Crystal, Symmetry, Case, Method, Remark, Result
bare a-HfO2, -, "(dimethylamino)trimethylsilane adsorbed, at a gas pressure of 10 Pa, in a 1.19 nm² simulation cell", transition-state theory on HSE06-D3(BJ)//r2SCAN+rVV10, not checked against measurements; one patch of a glass that a learned potential made, "lg θeq for molecular adsorption at 250 °C, with no reactions considered 0.0"
electron-induced dipolar dissociation of gaseous RhCl3 into Cl⁻ and RhCl2⁺, -, -, r2SCAN-D4//ωB97X-D3(BJ), not checked against measurements; a ground state's spin is unsure, thermochemical threshold at 0 K 8.42 eV
the aqueous cleavage of the Al-O bond of Al(OH)2(H2O)-OSi(OH)3 (a cluster model of a silicate of Al) by H2O2 (keeping its O-O bond), -, "3 further explicit waters, etchant at 1 mol/L, an alternative to the lowest path found, a path on which the metal first binds the new group", ωB97M-V/SMD//B3LYP-D4, "this method missed its lab check; the metal has fewer neighbors than in many solids, so may react far more easily than its film; the metal may hold too few waters; ωB97M-V's barriers on metals are below measured ones; forms with a further bridge, which can be much lower, were left out", Gibbs energy of activation at 25 °C taken as the largest increase from the reactants or any preceding minimum 59.2 kJ/mol
gaseous MoClI, -, name: chloroiodomolybdenum, ωB97X-D3(BJ), -, zero-point energy correction 0.044 eV
regular Si–Si bond near the Si(001)/Si4O5N2 interface, -, "0.1 Å into the amorphous Si4O5N2 from interface 2, total charge 0, reaction: Si-Si + HF → Si-F + H-Si", r2SCAN, one path at one site in one model; the reactants have a lower arrangement; not checked against measurements, ΔEIS vs. neutral site + HF(g) 0.13 eV
rutile GeO2, P42/mnm, Pb on Ge's site, DD-RSH-CAM, -, "nearest-neighbour distance dNN of Pb (neighbour: O), charge +2 1.95 Å; lead displacement from the lattice site in the +2 charge state 0.47 Å; nearest-neighbour distance dNN of Pb (neighbour: O), charge 0 2.06 Å; lead displacement from the lattice site in the 0 charge state 0.00 Å"
"ZrO2:Ti (Pca2₁, Ti on 6.25% of cation sites)", -, "(001) film, 0% biaxial strain, Zr30Ti2O64 SQS cell, homogeneous polarization switching with polar and spacer layers interchanged", r2SCAN, the same calculation in r2SCAN+rVV10 missed its lab check; real films switch at far lower fields, "forward intrinsic coercive field (maximum-slope estimate from the switching path) 8.1 MV/cm; intrinsic switching field from the maximum slope of the energy path, backward 8.1 MV/cm"
hexagonal rhodium monoboride, -, -, PBEsol + Boltzmann transport with electron-phonon scattering, the same calculation in r2SCAN missed its lab check on Hall coefficients for a constant mean free path, "ordinary Hall coefficient R0 at 295 K in a weak field parallel to a (negative for electron-like carriers) 3.50 ×10⁻¹⁰ m³/C; low-field ordinary RH (295 K, H ∥ c) 0.476 ×10⁻¹⁰ m³/C; ordinary ⟨RH⟩ (295 K, B → 0, orientation average) 2.49 ×10⁻¹⁰ m³/C; lattice-scattering-limited Hall mobility at 295 K based on averages over directions 34 cm2/V·s"
"atomic F adsorbed on bare CoSi2(111), ending in a Si-Co-Si trilayer", -, coverage 0.91 per nm², vdW-DF2, -, shortest F(adsorbate)-Si(surface) bond length 1.65 Å
α-Al2O3, R-3c, "C on Al's site next to N on O's site, charge +1, spin 1/2, about C1 symmetry, nucleus: N with 1 C at 1.33 Å and 2 Al at 2.05 to 2.13 Å, part of the defect and with the most spin", r2SCAN on HSE06 geometries, this charge is never the stable one; in a test radical the isotropic part was over 25% off the all-electron value, isotropic part of the nitrogen-14 hyperfine tensor 44.3 MHz; nitrogen-14 anisotropic hyperfine parameter (A∥ − a)/2 30.8 MHz
tailed-C7 adsorbed on Mo(321), -, tailed-C7: a ring of six bare carbon atoms with a seventh on it, rev-vdW-DF2, this method missed its lab check, ΔE_form (ref. CH4(g) and H2(g)) 8.83 eV
OH-terminated amorphous SiO2 (4.1 OH nm⁻²), -, "reaction O-H* + MoO2Cl2 → O-MoO2Cl* + HCl at a full inhibitor layer of benzotriazole (bound by benzotriazole + OH* → C6H4N3* + H2O; 2.1 per nm²), less one molecule per cell,, at a gas pressure of 10 Pa, in a 1.45 nm² simulation cell", transition-state theory on rev-vdW-DF2//r2SCAN+rVV10, not checked against measurements; one patch of a glass that a learned potential made; the reference layer relaxed to a lower form; the slab has a lower form; with estimated vibrations, Arrhenius Ea of the reaction from the adsorbed state at 400 °C 0.93 eV; decadic logarithm of the rate coefficient in s⁻¹ for reaction out of the adsorbed state at 400 °C 6.3; log10 of the reverse rate constant in s⁻¹ at 400 °C 10.5; activation energy from the local Arrhenius slope for gaseous product desorption at 400 °C 0.30 eV; log10(k_des/s⁻¹) of the gaseous product at 400 °C 13.0; log10 of the reaction probability per surface collision at 400 °C -6.7
amorphous Si3N4 with 4.3 NH2 and 4.3 NH per 100 Å² of surface, -, "(cyclopentadienyl)tris(dimethylamido)hafnium adsorbed on a full inhibitor layer of acetylacetone (enol) (bound by Hacac + NH2* → C5H7O2* + NH3; 3.4 per nm²), less one molecule per cell,, 1.16 nm² of surface per supercell", HSE06-D3(BJ)//r2SCAN+rVV10, not checked against measurements; one patch of a glass that a learned potential made; the slab has a lower form, "adsorption energy for molecular (undissociated) adsorption, negative if favorable -0.88 eV"
reaction step Ta(NH2)Cl4(ad) → Ta(HCl)(NH)Cl3(ad) over ε-TaN(10-11) with nitrogen termination, -, -, harmonic transition-state theory on r2SCAN+rVV10//rev-vdW-DF2, "the same calculation in rev-vdW-DF2 missed its lab check on barriers; a bond is so stretched that an adsorbate may be little more than its pieces; the barrier may be far too high, as the path may not begin at the reactant's lowest pose", decadic logarithm of the forward rate coefficient in s⁻¹ at 200 °C -3.9; decadic logarithm of the forward rate coefficient in s⁻¹ at 300 °C -0.8; decadic logarithm of the forward rate coefficient in s⁻¹ at 400 °C 1.3
IGZO, No. 10, "chromium replacing gallium, Ga and Zn arranged in rows, +1 charge state, total spin 1, symmetry close to Cs", PBEsol on HSE06 geometries, -, total spin population on the Cr atoms 1.82 electrons; total spin population on the Ga atoms 0.01 electrons; total spin population on the In atoms 0.01 electrons; total spin population on the O atoms 0.15 electrons; total spin population on the Zn atoms 0.01 electrons
W(110) under 3% of biaxial tension, -, -, r2SCAN+rVV10, -, εd − EF of surface-layer W 0.07 eV